Simulation summary

| compound | symmetry | theory | D_calc [g/cm^3] | energy above the convex hull of competing phases [meV/atom] | E_coh per atom [eV per atom] | Fermi-level density of states [per eV per atom] |
|---|---|---|---|---|---|---|
| MoS | Pnma | r²SCAN+rVV10 | 7.35 | 220 | 5.06 | 0.74 |